First-principles data

Compound & Case & Functional & Remark & Result \\
\hline
La-doped layered hexagonal Al$_{0.75}$Sc$_{0.25}$N (16.7% of cation sites, layers held flat) & ε$_{xx}$ = ε$_{yy}$ = +2% referred to the wurtzite phase's (0001) plane, one SQS realization, Al$_{28}$Sc$_{12}$La$_{8}$N$_{48}$ & r2SCAN+rVV10 & - & effective coordination number of Al 3.6; mean bond length of Al 1.902 Å; effective coordination number of La 4.2; mean bond length of La 2.338 Å; effective coordination number of Sc 4.2; mean bond length of Sc 2.092 Å \\
layered hexagonal (held flat) Al0.83Sc0.17N with Gd on 16.7% of the cation sites & stress-free, one quasi-random Al32Sc8Gd8N48 cell & r2SCAN+rVV10 & - & effective coordination number of Al 4.1; mean bond length of Al 1.967 Å; effective coordination number of Gd 4.8; mean bond length of Gd 2.265 Å; effective coordination number of Sc 4.7; mean bond length of Sc 2.114 Å \\
Y-doped layered hexagonal Al$_{0.67}$Sc$_{0.33}$N (12.5% of cation sites, layers held flat) & zero pressure, one Al$_{26}$Sc$_{16}$Y$_{6}$N$_{48}$ SQS & r2SCAN+rVV10 & - & effective coordination number of Al 4.3; mean bond length of Al 1.984 Å; effective coordination number of Sc 4.8; mean bond length of Sc 2.133 Å; effective coordination number of Y 4.9; mean bond length of Y 2.244 Å \\
NaCl-type Al$_{0.67}$Sc$_{0.33}$N with magnesium substituting for 6.25% of the cations and charge-balancing vacancies at 2.08% of the nitrogen positions & zero pressure, one Al$_{29}$Sc$_{16}$Mg$_{3}$N$_{47}$ SQS & r2SCAN+rVV10 & - & effective coordination number of Al 5.7; mean bond length of Al 2.062 Å; effective coordination number of Sc 5.8; mean bond length of Sc 2.165 Å; effective coordination number of Mg 5.5; mean bond length of Mg 2.151 Å \\
Ca and Zr co-doped wurtzite AlN (8.33% and 8.33% of cation sites, respectively) & (0001) thin film under -1% biaxial strain, one quasirandom Al$_{40}$Ca$_{4}$Zr$_{4}$N$_{48}$ supercell & r2SCAN+rVV10 & - & effective coordination number of Al 3.9; mean bond length of Al 1.893 Å; effective coordination number of Ca 4.0; mean bond length of Ca 2.241 Å; effective coordination number of Zr 4.1; mean bond length of Zr 2.062 Å \\
magnesium and hafnium co-doped Al$_{0.67}$Sc$_{0.33}$N, rocksalt phase, at 2.08% and 2.08% of the cation sites, respectively & zero pressure, one Al$_{30}$Sc$_{16}$HfMgN$_{48}$ SQS & r2SCAN+rVV10 & - & effective coordination number of Al 5.8; mean bond length of Al 2.075 Å; effective coordination number of Sc 5.9; mean bond length of Sc 2.165 Å; effective coordination number of Mg 5.9; mean bond length of Mg 2.156 Å \\
wurtzite AlN with 50% Ga on the cation sublattice & zero pressure, one Al$_{24}$Ga$_{24}$N$_{48}$ SQS & r2SCAN+rVV10 & - & effective coordination number of Al 4.0; mean bond length of Al 1.892 Å; effective coordination number of Ga 4.0; mean bond length of Ga 1.942 Å; effective coordination number of N 4.0; mean bond length of N 1.915 Å \\
wurtzite AlN alloyed with Be at 8.33% of the metal sites and O at 8.33% of the non-metal sites & zero pressure, one Al$_{44}$Be$_{4}$N$_{44}$O$_{4}$ SQS & r2SCAN+rVV10 & - & effective coordination number of Al 4.0; mean bond length of Al 1.880 Å; effective coordination number of Be 3.0; mean bond length of Be 1.708 Å; effective coordination number of N 3.9; mean bond length of N 1.867 Å \\
wurtzite AlN with Zn on 8.33% of the cation sites and Zr on 8.33% of the cation sites & (0001) film at +3% biaxial strain, one quasi-random Al40Zn4Zr4N48 cell & r2SCAN+rVV10 & - & effective coordination number of Al 4.0; mean bond length of Al 1.921 Å; effective coordination number of Zn 4.0; mean bond length of Zn 2.071 Å; effective coordination number of Zr 4.1; mean bond length of Zr 2.084 Å \\
rock salt AlN with Ca on 16.7% of the cation sites and Ti on 16.7% of the cation sites & stress-free, one quasi-random Al32Ca8Ti8N48 cell & r2SCAN+rVV10 & - & effective coordination number of Al 5.6; mean bond length of Al 2.056 Å; effective coordination number of Ti 5.2; mean bond length of Ti 2.050 Å; effective coordination number of Ca 5.8; mean bond length of Ca 2.262 Å \\
Gd-doped layered hexagonal AlN (33.3% of cation sites, layers held flat) & ε$_{xx}$ = ε$_{yy}$ = -2% referred to the wurtzite phase's (0001) plane, one SQS realization, Al$_{32}$Gd$_{16}$N$_{48}$ & r2SCAN+rVV10 & - & effective coordination number of Al 3.4; mean bond length of Al 1.830 Å; effective coordination number of Gd 3.9; mean bond length of Gd 2.219 Å; effective coordination number of N 2.7; mean bond length of N 1.856 Å \\
magnesium and zirconium co-doped AlN, rocksalt phase, at 16.7% and 16.7% of the cation sites, respectively & zero pressure, one Al$_{32}$Mg$_{8}$Zr$_{8}$N$_{48}$ SQS & r2SCAN+rVV10 & - & effective coordination number of Al 5.8; mean bond length of Al 2.060 Å; effective coordination number of Zr 5.8; mean bond length of Zr 2.161 Å; effective coordination number of Mg 5.8; mean bond length of Mg 2.149 Å \\
wurtzite Al$_{0.67}$Sc$_{0.33}$N with 16.7% Y on the cation sublattice & (0001) thin film under -2% biaxial strain, one quasirandom Al$_{24}$Sc$_{16}$Y$_{8}$N$_{48}$ supercell & r2SCAN+rVV10 & - & effective coordination number of Al 4.0; mean bond length of Al 1.909 Å; effective coordination number of Sc 4.0; mean bond length of Sc 2.085 Å; effective coordination number of Y 4.0; mean bond length of Y 2.213 Å \\
zinc blende Al0.67Sc0.33N with O on 6.25% of the anion sites and compensating vacancies on 2.08% of the cation sites & stress-free, one quasi-random Al31Sc16N45O3 cell & r2SCAN+rVV10 & - & effective coordination number of Al 4.0; mean bond length of Al 1.901 Å; effective coordination number of Sc 4.0; mean bond length of Sc 2.073 Å; effective coordination number of N 3.8; mean bond length of N 1.948 Å \\
t-HfO$_{2}$:Al (P42/nmc) with 6.25% Al on the cation sublattice and 1.56% charge-compensating V_O on the O sublattice & lattice-matched to the polar phase's (001) plane under -3% biaxial strain, own minimum-energy orientation, cation disorder from a single Hf$_{30}$Al$_{2}$O$_{63}$ SQS & r2SCAN+rVV10 & the tetragonal cell is distorted, and is tetragonal only on average & effective coordination number of Al 4.0; mean bond length of Al 1.775 Å; effective coordination number of Hf 6.5; mean bond length of Hf 2.109 Å; effective coordination number of O 3.1; mean bond length of O 2.082 Å \\
wurtzite AlN with 16.7% Gd on the cation sublattice & (0001) thin film under -3% biaxial strain, one quasirandom Al$_{40}$Gd$_{8}$N$_{48}$ supercell & r2SCAN+rVV10 & - & effective coordination number of Al 4.0; mean bond length of Al 1.883 Å; effective coordination number of Gd 4.0; mean bond length of Gd 2.210 Å; effective coordination number of N 3.6; mean bond length of N 1.898 Å \\
zirconium-doped rocksalt AlN, dopant site fraction 12.5%, compensating cation-vacancy site fraction 4.17% & zero pressure, one Al$_{40}$Zr$_{6}$N$_{48}$ SQS & r2SCAN+rVV10 & - & effective coordination number of Al 5.8; mean bond length of Al 2.036 Å; effective coordination number of Zr 5.4; mean bond length of Zr 2.131 Å; effective coordination number of N 5.5; mean bond length of N 2.046 Å \\
3.12 cat.% Al + 3.12 cat.% Sc co-doped tetragonal Hf$_{0.5}$Zr$_{0.5}$O$_{2}$ (P42/nmc) with compensating O vacancies on 1.56% of O sites & zero pressure, one Hf$_{15}$Zr$_{15}$AlScO$_{63}$ SQS & r2SCAN+rVV10 & the tetragonal cell is distorted, and is tetragonal only on average & effective coordination number of Al 4.0; mean bond length of Al 1.811 Å; effective coordination number of Hf 6.6; mean bond length of Hf 2.128 Å; effective coordination number of Zr 6.6; mean bond length of Zr 2.148 Å \\
wurtzite Al$_{0.75}$Sc$_{0.25}$N with Ca on 12.5% of the cation sites and compensating vacancies on 4.17% of the N sites & zero pressure, one Al$_{30}$Sc$_{12}$Ca$_{6}$N$_{46}$ SQS & r2SCAN+rVV10 & - & effective coordination number of Al 3.8; mean bond length of Al 1.900 Å; effective coordination number of Ca 3.5; mean bond length of Ca 2.289 Å; effective coordination number of Sc 4.0; mean bond length of Sc 2.104 Å \\
wurtzite Al$_{0.67}$Sc$_{0.33}$N with 12.5% Gd on the cation sublattice & zero pressure, one Al$_{26}$Sc$_{16}$Gd$_{6}$N$_{48}$ SQS & r2SCAN+rVV10 & - & effective coordination number of Al 3.9; mean bond length of Al 1.917 Å; effective coordination number of Sc 4.0; mean bond length of Sc 2.099 Å; effective coordination number of Gd 4.2; mean bond length of Gd 2.259 Å \\
In-doped layered hexagonal AlN (8.33% of cation sites, layers held flat) & ε$_{xx}$ = ε$_{yy}$ = +1% referred to the wurtzite phase's (0001) plane, one SQS realization, Al$_{44}$In$_{4}$N$_{48}$ & r2SCAN+rVV10 & - & effective coordination number of Al 3.6; mean bond length of Al 1.843 Å; effective coordination number of In 4.1; mean bond length of In 2.067 Å; effective coordination number of N 3.5; mean bond length of N 1.852 Å \\
zinc and hafnium co-doped AlN, rocksalt phase, at 16.7% and 16.7% of the cation sites, respectively & zero pressure, one Al$_{32}$Zn$_{8}$Hf$_{8}$N$_{48}$ SQS & r2SCAN+rVV10 & - & effective coordination number of Al 5.8; mean bond length of Al 2.053 Å; effective coordination number of Hf 5.8; mean bond length of Hf 2.149 Å; effective coordination number of Zn 5.7; mean bond length of Zn 2.155 Å \\
rock salt AlN with Lu on 41.7% of the cation sites & stress-free, one quasi-random Al28Lu20N48 cell & r2SCAN+rVV10 & - & effective coordination number of Al 5.1; mean bond length of Al 2.062 Å; effective coordination number of Lu 5.7; mean bond length of Lu 2.272 Å; effective coordination number of N 5.0; mean bond length of N 2.130 Å \\
tetragonal (P42/nmc) Hf0.5Zr0.5O2 with Al on 6.25% of the cation sites and compensating vacancies on 1.56% of the O sites & clamped to the polar phase's (001) plane at -1% biaxial strain, in its own lowest orientation, one quasi-random Hf15Zr15Al2O63 cell & r2SCAN+rVV10 & - & effective coordination number of Al 4.0; mean bond length of Al 1.810 Å; effective coordination number of Hf 6.2; mean bond length of Hf 2.110 Å; effective coordination number of Zr 6.7; mean bond length of Zr 2.145 Å \\
planar-constrained layered hexagonal phase of AlN with 4.17% of the cations replaced by Mg and 4.17% of the anions by O & zero pressure, one Al$_{46}$Mg$_{2}$N$_{46}$O$_{2}$ SQS & r2SCAN+rVV10 & - & effective coordination number of Al 4.7; mean bond length of Al 1.943 Å; effective coordination number of Mg 4.9; mean bond length of Mg 2.055 Å; effective coordination number of N 4.7; mean bond length of N 1.945 Å \\
wurtzite Al0.75Sc0.25N with Zn on 4.17% of the cation sites and Hf on 4.17% of the cation sites & stress-free, one quasi-random Al32Sc12Hf2Zn2N48 cell & r2SCAN+rVV10 & - & effective coordination number of Al 4.0; mean bond length of Al 1.903 Å; effective coordination number of Hf 4.0; mean bond length of Hf 2.037 Å; effective coordination number of Sc 4.0; mean bond length of Sc 2.078 Å \\
Al-doped polar orthorhombic ZrO$_{2}$ (Pca2₁) with Al on 6.25% of cation sites and charge-compensating vacancies on 1.56% of O sites & (001) thin film under +2% biaxial strain, one quasirandom Zr$_{30}$Al$_{2}$O$_{63}$ supercell & r2SCAN+rVV10 & the polar phase is strongly distorted & effective coordination number of Al 4.8; mean bond length of Al 1.891 Å; effective coordination number of Zr 6.3; mean bond length of Zr 2.143 Å; effective coordination number of O 3.1; mean bond length of O 2.123 Å \\
halite-type Al$_{0.67}$Sc$_{0.33}$N with boron replacing 12.5% of the host cations & zero pressure, one Al$_{26}$Sc$_{16}$B$_{6}$N$_{48}$ SQS & r2SCAN+rVV10 & - & effective coordination number of Al 5.4; mean bond length of Al 2.044 Å; effective coordination number of Sc 5.7; mean bond length of Sc 2.170 Å; effective coordination number of B 2.9; mean bond length of B 1.493 Å \\
calcium and zirconium co-doped AlN, rocksalt phase, at 4.17% and 4.17% of the cation sites, respectively & zero pressure, one Al$_{44}$Ca$_{2}$Zr$_{2}$N$_{48}$ SQS & r2SCAN+rVV10 & - & effective coordination number of Al 5.9; mean bond length of Al 2.035 Å; effective coordination number of Zr 6.0; mean bond length of Zr 2.147 Å; effective coordination number of Ca 6.0; mean bond length of Ca 2.229 Å \\
wurtzite AlN with Zn on 16.7% of the cation sites and V on 8.33% of the cation sites & stress-free, one quasi-random Al36Zn8V4N48 cell & r2SCAN+rVV10 & - & effective coordination number of Al 3.9; mean bond length of Al 1.887 Å; effective coordination number of Zn 3.9; mean bond length of Zn 2.011 Å; effective coordination number of V 3.9; mean bond length of V 1.818 Å \\
wurtzite Al$_{0.67}$Sc$_{0.33}$N with 16.7% Ga on the cation sublattice & (0001) thin film under -3% biaxial strain, one quasirandom Al$_{24}$Sc$_{16}$Ga$_{8}$N$_{48}$ supercell & r2SCAN+rVV10 & - & effective coordination number of Al 4.0; mean bond length of Al 1.884 Å; effective coordination number of Sc 4.0; mean bond length of Sc 2.050 Å; effective coordination number of Ga 4.0; mean bond length of Ga 1.942 Å \\
wurtzite Al0.67Sc0.33N with Y on 8.33% of the cation sites & (0001) film at 0% biaxial strain, one quasi-random Al28Sc16Y4N48 cell & r2SCAN+rVV10 & - & effective coordination number of Al 4.0; mean bond length of Al 1.915 Å; effective coordination number of Sc 4.0; mean bond length of Sc 2.087 Å; effective coordination number of Y 4.1; mean bond length of Y 2.215 Å \\